Simulation summary

## monoclinic Y$_{4}$AlS$_{6}$ (space group #5)
LAK results
mean density of states in a window of roughly ±0.4 eV centred on E$_{F}$: 0.404 states/eV per atom